Simulation summary

triclinic EuIn11Ge6Te35I in P1 by r2SCAN+rVV10 -> ΔE_f -0.20 eV/atom
orthorhombic K2Th2Se5 in Cmc21 by r2SCAN -> ΔE_f -1.88 eV/atom